tetragonal yttrium niobate (YNbO₄) [P4̄m2], at p = 8 GPa / DFT (PBE) (remark: doubtful) / hole mass (harmonic mean over directions): 1.374 m_e